Calculated properties

Within DFT-r2SCAN, TaRe24Ga4 intermetallic [I-43m] is found to have a mass density of 18.70 g cm⁻³, an E_compound − E_competing phases of 57 meV per atom, an atomisation energy per atom of 6.92 eV atom⁻¹ and a DOS at the Fermi level of 0.55 per eV per atom.
bismuth copper bromide (BiCuBr4) [P4122] was studied in DFT-r2SCAN, where its mass density equals 5.24 g cm⁻³, its E_compound − E_competing phases equals 30 meV per atom and its atomisation energy per atom equals 2.56 eV atom⁻¹.